Computed values

K2PbZrTe4 (P2/m), Lu substituting for Zr, 1 in 4 / MS-PBEl (remark: doubtful: it includes the strain energy of another functional's geometry) / substitutional energy -0.69 eV
WMo2Se4Te2 (Cm, #8), isolated sheet, N = 2 layers / PET-OMat-S+D3(BJ) (machine-learned potential) / energy of cleavage 0.60 J m-2
La3Al4 (Immm, #71) / PET-MAD-S 1.6 (machine-learned potential) (remark: doubtful: it relaxed to a cell whose proportions differ from the given one's by over 8%) / volume per atom 27.0 A^3/atom
TiAl5 (C2/m, #12), Ga_Al (site 1 of 3), substituted fraction x = 1/30 / BEEF-vdW (remark: doubtful: it includes the strain energy of another functional's geometry) / substitutional energy 0.19 eV
Ta2MoN3 (P-6m2), (11-20) surface, 7.3 Å film / HSE06 / calculated band gap Eg 0.00 eV
1T-NbTe2 (P-3m1), sheet, 2 layers / rVV10 / energy of cleavage 0.49 J m-2
V5Cr4(110) slab (I4/mmm, #139), 12.3 Å slab / r2SCAN+rVV10 / workfunction 5.01 eV
Hg2SnGeAs4 (I-4) / HSE12s / calculated band gap Eg 0.00 eV
CaAuGa(110) slab (C2/m, #12), 7.8 Å slab / SCAN+rVV10 / D(E) averaged from about 0.2 eV below to about 0.2 eV above EF 0.640 states/eV per atom
TiIr2 (Cmmm), (100) surface, 7.7 Å film / LDA / D(E) averaged from about 0.2 eV below to about 0.2 eV above EF 0.872 states/eV per atom
LaInAl (P31m, #157) / r2SCAN / D(E) averaged from about 0.4 eV below to about 0.4 eV above EF 0.556 states/eV per atom
In6GaAs7 (P1), Te substituting for As (site 3 of 4), 1 in 14 / r2SCAN / cell length a 6.101 angstrom / lattice parameter b 7.449 angstrom / unit-cell edge length c 9.668 angstrom / average nearest-neighbor distance at the 4-coordinate dopant site 2.900 angstrom / atomic volume change ΔΩ/Ω0 2.922 %
Rh2In3, (0001) film, about 11 Å thick, with Cd for the outermost In / WC / workfunction 3.97 eV
BaVO3Cl (Pnma, #62), S_Cl, substituted fraction x = 1/8 / r2SCAN / total spin moment per cell 1 Bohr magnetons
NdAlH6 (R-3m), (11-20) surface, 15.7 Å film / v2-sregTM (remark: doubtful) / valence band maximum below the vacuum level 5.48 eV
Pt2Ga2Al (P-3m1), Sn substituting for Ga, 1 in 18 / LDA / D(E) averaged from about 0.4 eV below to about 0.4 eV above EF 0.206 states/eV per atom
AuCuIn4(101) slab (P4/mmm, #123), 11.1 Å slab / EV93 / D(E) averaged from about 0.2 eV below to about 0.2 eV above EF 0.457 states/eV per atom
AuAg2Sn (I-4m2) / MACE-MPA-0 (machine-learned potential) / K0 74 GPa
FeCo3B4 (Pm, #6), Mn_Co (site 1 of 3), substituted fraction x = 1/12 / r2SCAN / substitutional energy -0.01 eV
MnFeNi14 (P4/mmm, #123), neutral V_Ni (site 5 of 5), supercell of 32 atoms / PBEsol / mean outward relaxation of the nearest neighbours around the defect -0.026 angstrom / maximum host-atom displacement 0.089 angstrom
B2 NiAl (Pm-3m, #221), Cr_Ni, dopant: Cr, 25% / LDA (remark: doubtful: the average over energy may be far from the value at the Fermi level itself, and can even change the other way) / D(E) averaged from about 0.4 eV below to about 0.4 eV above EF 0.658 states/eV per atom
BeZn3O4 (Pmn21, #31), Cd_Zn (site 2 of 2), substituted fraction x = 1/12 / PBE0+SOC / calculated largest energy gap near the Fermi level 3.975 eV / calculated HOMO-LUMO gap 3.975 eV
In4GaP4As (Imm2), (100) surface, 8.2 Å film / HSEsol / valence band maximum below the vacuum level 5.51 eV
YRhAl5 (P4/mmm, #123), neutral V_Rh, 56-atom cell, μi = μi(pure element) / r2SCAN (remark: doubtful) / defect formation energy 4.17 eV